{"formula": "Sr2MgSe3", "sg": "P-3m1", "xc": "r2SCAN", "CBM effective mass [m0]": 0.41}
{"formula": "In2AlGaB2P6", "sg": "P1", "xc": "r2SCAN", "CBM effective mass [m0]": 0.36}
{"formula": "Na4Br3Cl", "sg": "Amm2", "xc": "r2SCAN", "CBM effective mass [m0]": 0.44}
{"formula": "Cs5H3F2", "sg": "C2/m", "xc": "HSE06", "CBM effective mass [m0]": 0.62}
{"formula": "GeAlSbSe", "sg": "P3m1", "xc": "LDA", "CBM effective mass [m0]": 0.11}
{"formula": "ScPdAs", "sg": "F-43m", "xc": "mBEEF", "remark": "doubtful", "CBM effective mass [m0]": 0.51}
{"formula": "MgHgZn2Te4 (magnesium mercury zinc telluride)", "sg": "P-4m2", "xc": "r2SCAN", "CBM effective mass [m0]": 0.11}
{"formula": "Ca4GeTe5", "sg": "I4", "xc": "AM05", "remark": "doubtful", "CBM effective mass [m0]": 0.39}
{"formula": "Y4Te3Se3S", "sg": "C2", "xc": "TM", "CBM effective mass [m0]": 0.49}
{"formula": "CsNaAg2Se2", "sg": "P-3m1", "xc": "r2SCAN", "CBM effective mass [m0]": 0.10}
{"formula": "AlIn3SbPAs2", "sg": "Cm", "xc": "LAK", "CBM effective mass [m0]": 0.09}
{"formula": "ScAgS2", "sg": "P3m1", "xc": "PBEsol", "CBM effective mass [m0]": 0.82}
{"formula": "Sr2BaBN3", "sg": "P4/mmm", "xc": "r2SCAN", "CBM effective mass [m0]": 0.33}
{"formula": "Zn3Mg3S5Se", "sg": "P3m1", "xc": "PBEsol", "CBM effective mass [m0]": 0.19}
{"formula": "CuHg2AlS4 (copper mercury aluminum sulfide)", "sg": "I-4", "xc": "HSE06", "CBM effective mass [m0]": 0.16}
{"formula": "MgGeF6", "sg": "Fm-3m", "xc": "SOGGA", "CBM effective mass [m0]": 0.59}
{"formula": "Ba4H4At3Cl", "sg": "I4mm", "xc": "SCAN+rVV10", "CBM effective mass [m0]": 0.52}
{"formula": "Be2RuH6 (beryllium ruthenium hydride)", "sg": "Fm-3m", "xc": "EV93", "CBM effective mass [m0]": 0.71}
{"formula": "Ba2HFI2", "sg": "P-4m2", "xc": "r2SCAN", "CBM effective mass [m0]": 0.53}
{"formula": "VNaOBr3Cl", "sg": "P1", "xc": "r2SCAN", "remark": "doubtful", "CBM effective mass [m0]": 2.15}
{"formula": "PbGaAlTe4", "sg": "P4/nbm", "xc": "revTPSS", "CBM effective mass [m0]": 0.08}
{"formula": "Sn4MgSeTe4", "sg": "I4mm", "xc": "HISS", "remark": "doubtful: the gap is so narrow that the bands may be inverted", "CBM effective mass [m0]": 0.39}
{"formula": "SiGe5", "sg": "P63mc", "xc": "HSE06", "remark": "doubtful", "CBM effective mass [m0]": 0.12}
{"formula": "ordered In0.5Al0.5Te", "sg": "C2/m", "xc": "PBEsol", "CBM effective mass [m0]": 0.27}